NH2 adsorbed on Ru(0001) precovered with 2.9 tmm per nm², 1.02 nm² cell, tmm: trimethylenemethane | RPBE//rev-vdW-DF2 (remark: the same calculation in rev-vdW-DF2 missed its lab check on clean surfaces) | E$_{form}$ using NH$_{3}$ gas and H$_{2}$ gas as references: 0.61 eV | change in adsorption energy relative to the clean surface (positive = weaker binding): 0.79 eV
CH$_{3}$NCH adsorbed on the Mo (110) facet | rev-vdW-DF2 (remark: this method missed its lab check) | E$_{form}$ (ref. CH$_{4}$(g), NH$_{3}$(g), H$_{2}$(g)): 0.50 eV
one Cl atom replacing one O atom in a-InGaZnO$_{4}$ cooled at a rate of 3 K ps⁻¹, at an O site originally bonded to Zn at 1.98 Å, In at 2.15 Å, In at 2.17 Å, In at 2.19 Å, Fermi level at the conduction band minimum, against ½Cl2 and ½O2 | HSE06 (remark: a learned potential made the glass; not checked against measurements; one site in one model) | formation energy in charge state +1: 2.05 eV
SiHBr$_{2}$ on Si-terminated C54-TiSi$_{2}$(111) | optB88-vdW//rev-vdW-DF2 (remark: the same calculation in rev-vdW-DF2 missed its lab check) | E$_{form}$ (ref. HBr(g), SiH$_{4}$(g), H$_{2}$(g)): -2.44 eV
RhCl2 adsorbed on the Rh (211) facet | rev-vdW-DF2 (remark: this method missed its lab check) | E$_{form}$ (ref. Rh(s), HCl(g), H$_{2}$(g)): -2.42 eV
CH$_{2}$CH(CH)O adsorbed on the Ir (211) facet | r²SCAN+rVV10//rev-vdW-DF2 (remark: the same calculation in rev-vdW-DF2 missed its lab check) | E$_{form}$ (ref. CH$_{4}$(g), H$_{2}$O(g), H$_{2}$(g)): 2.43 eV